DFT results

We ran r2SCAN on HSE06 geometries on a pair made of a titanium dopant on a silicon site and a carbon self-interstitial in 4H-silicon carbide in P6_3mc, no. 186 (4H polytype, quasi-cubic silicon site, +1 charge state, spin-1/2, approximately Cs symmetry) (remark: this charge is never the stable one) and found that its total carbon spin population is 0.60 electrons, its total silicon spin population is 0.13 electrons and its total titanium spin population is 0.28 electrons.